NbWAl10 (P312, trigonal), SL with (m, n) = (1, 1) by PET-MAD-S 1.6 (machine-learned potential) -> GH 66.49 GPa, polycrystalline Young's modulus (Hill) 166.4 GPa, highest Gamma-point phonon wavenumber of the calculated cell 381.9 cm-1, VRH Poisson's ratio 0.251, polycrystalline longitudinal elastic wave velocity vl 6.405 km s⁻¹, transverse acoustic velocity vT in polycrystalline form 3.693 km s⁻¹
Pb3CdTe2Se2 (P2_1/m, monoclinic), SL with (m, n) = (2, 2) by GFN1-xTB (tight binding) -> GH 27.22 GPa, polycrystalline Young's modulus (Hill) 72.51 GPa, VRH Poisson's ratio 0.332, polycrystalline longitudinal elastic wave velocity vl 3.542 km s⁻¹, transverse acoustic velocity vT in polycrystalline form 1.777 km s⁻¹, elastic-constant Debye temperature TD 196.3 K
Al2Ga2P3N (Cm), 2 + 2 superlattice by PET-OMAD-S (machine-learned potential) -> GH 43.91 GPa, polycrystalline Young's modulus (Hill) 111.6 GPa
HfZrS2Se2 (P3m1, trigonal), SL with (m, n) = (2, 2) by PBE+D3(BJ) -> GH 27.23 GPa, polycrystalline Young's modulus (Hill) 65.98 GPa, elastic stiffness constant C11 129.0 GPa, elastic stiffness constant C12 25.52 GPa, elastic stiffness constant C13 9.03 GPa, elastic stiffness constant C33 45.69 GPa
NiPd (P4/nmm, tetragonal), SL with (m, n) = (2, 2) by MEAM (force field) -> GH 65.57 GPa, polycrystalline Young's modulus (Hill) 176.2 GPa, VRH Poisson's ratio 0.344, polycrystalline longitudinal elastic wave velocity vl 5.098 km s⁻¹, transverse acoustic velocity vT in polycrystalline form 2.490 km s⁻¹, elastic-constant Debye temperature TD 354.5 K
In2MnAlO6 (P-6m2), 1 + 1 superlattice by MACE-MPA-0 (machine-learned potential) -> GH 67.39 GPa, polycrystalline Young's modulus (Hill) 178.6 GPa, highest Gamma-point phonon wavenumber of the calculated cell 663.4 cm-1, VRH Poisson's ratio 0.325, polycrystalline longitudinal elastic wave velocity vl 6.718 km s⁻¹, transverse acoustic velocity vT in polycrystalline form 3.418 km s⁻¹
TaNbCN (P3m1, trigonal), SL with (m, n) = (2, 2) by SevenNet-0 (machine-learned potential) -> GH 82.38 GPa, polycrystalline Young's modulus (Hill) 224.6 GPa, highest Gamma-point phonon wavenumber of the calculated cell 640.7 cm-1
Li3PSe2S2 (P-42m, tetragonal), SL with (m, n) = (2, 2) by PET-OMAD-S (machine-learned potential) -> GH 10.46 GPa, polycrystalline Young's modulus (Hill) 28.25 GPa, VRH Poisson's ratio 0.351, polycrystalline longitudinal elastic wave velocity vl 4.073 km s⁻¹, transverse acoustic velocity vT in polycrystalline form 1.953 km s⁻¹, elastic-constant Debye temperature TD 238.0 K